## Zn₂HgCdTe₄ (space group I-4)
DFT (LDA) results
formation energy per atom: -0.33 eV/atom

## CuRuSr₂O₆ (space group I4/m)
DFT-r2SCAN results
remark: doubtful: it relaxed to a cell whose proportions differ from the given one's by over 8%
formation energy per atom: -1.89 eV/atom

## Ga₇Zn₂Ca₂Sr (space group R-3m)
DFT-HSE06 results
formation energy per atom: -0.37 eV/atom

## Hf2Se3 (space group P21/m)
PET-OMAD-S (machine-learned potential) results
formation energy per atom: -1.28 eV/atom

## ZnMg₄STe₄ (space group P1)
SevenNet-l3i5 (machine-learned potential) results
formation energy per atom: -0.87 eV/atom

## Ga₂CuLiSe₄ (space group I-42m)
DFT-HSE06 results
formation energy per atom: -0.82 eV/atom

## YZn2Ga2 (space group P4/nmm)
DFT-PBEsol results
formation energy per atom: -0.48 eV/atom

## Zr₄Hf₄C₄N (space group C2/m)
DFT-PBEsol results
formation energy per atom: -0.98 eV/atom

## Cu₂RbI₃ (space group Pnma)
SevenNet-l3i5 (machine-learned potential) results
formation energy per atom: -0.71 eV/atom

## BiZrY (space group I4/mmm)
r2SCAN+SOC results
remark: doubtful: it includes the strain energy of another functional's geometry
formation energy per atom: -0.67 eV/atom

## Al₅CuPtAg (space group Cmcm)
DFT-r2SCAN results
formation energy per atom: -0.24 eV/atom

## Ga₂Nb₂Hf (space group P4/mbm)
PET-OMAD-S (machine-learned potential) results
formation energy per atom: -0.44 eV/atom

## RhMoZr₆ (space group I4/mmm)
DFT-PBEsol results
formation energy per atom: -0.21 eV/atom

## Ta₂Cr₂C₃ (space group C2/m)
PET-OMat-S (machine-learned potential) results
formation energy per atom: -0.42 eV/atom

## Mn₄NbTi (space group P-3m1)
MACE-MPA-0 (machine-learned potential) results
formation energy per atom: -0.28 eV/atom

## In₂TeMoO₈ (space group Cmmm)
DFT-PBEsol results
formation energy per atom: -1.56 eV/atom

## NiZnMg₂O₄ (space group Cmmm)
DFT-HSE06 results
remark: not the ground state
formation energy per atom: -2.13 eV/atom

## CaZn3Ta4N4O8 (space group P-42m)
DFT-r2SCAN results
formation energy per atom: -1.86 eV/atom

## GaAl₅AuLa (space group P4mm)
WC results
remark: doubtful: it includes the strain energy of another functional's geometry
formation energy per atom: -0.43 eV/atom

## NaKRbCs₃As₂ (space group P3m1)
DFT-PBEsol results
formation energy per atom: -0.31 eV/atom

## Al₃Fe₄Si (space group P4/mmm)
PET-OMat-S (machine-learned potential) results
formation energy per atom: -0.39 eV/atom

## NaLiSeO4 (space group I-4)
r2SCAN+D3(BJ) results
remark: doubtful: it includes the strain energy of another functional's geometry
formation energy per atom: -1.55 eV/atom

## Ni₂Se₃S (space group C2/m), 2D slab, 1L
r2SCAN+D3(BJ) results
formation energy per atom: -0.24 eV/atom

## Al₂Ti₈C₃NO₂ (space group Cm)
DFT-r2SCAN results
formation energy per atom: -1.53 eV/atom

## Co₂FeAlMn₄C₈ (space group C2)
MACE-MPA-0 (machine-learned potential) results
formation energy per atom: 0.41 eV/atom

## TlKS (space group P2₁/m)
DFT-r2SCAN results
formation energy per atom: -0.90 eV/atom

## Pb3Sn3S2Se4 (space group P-3m1)
optB86b-vdW results
remark: doubtful: it includes the strain energy of another functional's geometry
formation energy per atom: -0.57 eV/atom

## Ta₄Nb₂Zr₂Si₃Ge (space group I4mm)
DFT-r2SCAN results
formation energy per atom: -0.61 eV/atom

## AuPt₂La₂ (space group P4/mbm)
r2SCAN+D3(BJ)-ATM results
remark: doubtful: it includes the strain energy of another functional's geometry
formation energy per atom: -1.13 eV/atom

## SnTi₂ZrZn₂O₁₀ (space group Cm)
DFT-HSE06 results
formation energy per atom: -2.51 eV/atom

## CaCd3Zn2N2As2 (space group Pm)
DFT-PBEsol results
formation energy per atom: -0.09 eV/atom

## Na3Ca2TaO6 (space group Fddd)
r2SCAN+rVV10 results
formation energy per atom: -2.81 eV/atom